We ran DFT-PBE on K2CuAs (potassium copper arsenide) (Cmcm) and found that its calculated smallest direct gap is 1.124 eV.

When the point defect V_Cu⁰ (site 2 of 3) in Au-Cu-Sn compound AuCuSn2 (R3) (24-atom cell, from the pure elements) is calculated with PET-MAD-S 1.6 (machine-learned potential), the formation energy is 0.4 eV.